Calculated properties

Fe₄Co₃Pt [I4/mmm] | r2SCAN | net magnetic moment μ: 2.2 μ_B/atom
GaAl4PAs4 [R3m] | PBEsol (remark: without LO-TO splitting) | highest Γ-point phonon frequency: 432 1/cm
Y2Sb2Te3 [R-3m] | optB88-vdW (remark: doubtful: it includes the strain energy of another functional's geometry) | ΔHf: -0.3 eV per atom
C₁₄H₂₄N₂NiO₁₅P₄ [C2/c] | HSE06 | maximum local spin moment: 1.741 Bohr magnetons
SrCu3InSe4 [Ama2] | r2SCAN | calculated direct band gap: 0.996 eV
Ba₂Mg₂AsSbF₂ [P4mm] | r2SCAN (remark: doubtful) | harmonic average of the effective mass of holes over crystal directions: 0.521 m0
MnFe₃Ga₄ [P4/mmm], constrained to the MnFe₃Al₄ lattice | HSE06 | average DOS within approximately ±0.2 eV of the Fermi level: 0.308 states/eV per atom | spin polarization near the Fermi level: -45.33 % | maximum local spin moment: 3.812 Bohr magnetons
U₂RuGa₈ [P4/mmm], ε_[001] = +1.6%, uniaxial | r2SCAN (remark: not the ground state; doubtful) | maximum local spin moment: 2.305 Bohr magnetons | energy difference ΔE with respect to the unstrained lattice: 1.911 meV/atom | applied uniaxial stress (σ > 0 for tension): 2.175 GPa
V5Se2 [I4/mmm] | optB88-vdW | average DOS within approximately ±0.2 eV of the Fermi level: 1.019 states/eV per atom
Lu₆PdIn₂ [P-62m] | HSE06 | average DOS within approximately ±0.2 eV of the Fermi level: 0.641 states/eV per atom
Y4Sc3GaO12 [P-1] | r2SCAN | ΔHf: -3.7 eV per atom
NaO₂I [C2/c] | PBEsol | optical reflectivity at a wavelength of 589 nm: 21.58 % | n(589 nm): 2.634 | imaginary part of the refractive index at 589 nm: 0.481 | n(193 nm): 1.582 | imaginary part of the refractive index at 193 nm: 0.942
C₈H₁₀N₂ [P2₁/c], P = 4 GPa | r2SCAN+D3(BJ) | distance from C to its farthest first-shell neighbor: 1.154 Å | ΔV/V0: -15.83 %
TaNiCo₂ [P4/mmm] | EAM (force field) | polycrystalline shear modulus in the Voigt-Reuss-Hill approximation: 83.13 GPa | VRH Young's modulus: 221.6 GPa | elastic constant C11: 287.3 GPa | elastic constant C12: 183.1 GPa | elastic constant C13: 187.9 GPa | elastic constant C33: 292.1 GPa
MnAu₈Cu₂ [C2/m], +1.5% biaxial (100) strain at constant perpendicular cell length | PBEsol | average nearest-neighbor distance: 2.732 Å | shortest bond length from Au to its first coordination sphere: 2.704 Å | distance from Au to its farthest first-shell neighbor: 3.066 Å
Pb₄CdS₂Se₃ [R-3m] | r2SCAN | bulk elastic modulus: 57 GPa